Calculations on Fe2Ni5Ga (Fmmm) with DFT-r2SCAN yield a mean atomic volume of 11.2 Å^3/atom.

Calculations on cubic Ba₂CrMoO₆ (Fm3̄m, No. 225) with DFT-r2SCAN yield a bulk modulus B of 174 GPa.

With DFT-r2SCAN, we obtain for a (110) slab of beta-AlNi (remark: on (110), next to Al and Ni) a dissociative chemisorption energy of H₂ with fragments on neighbouring sites at the r²SCAN level of -0.63 eV.

With the study of doping limits (r2SCAN, against HSE06's band edges), we obtain for orthorhombic S₃Sc₂ (Fddd, No. 70) an n-type doping limit below the CBM of -0.74 eV and a p-type pinning energy relative to the VBM of 0.67 eV.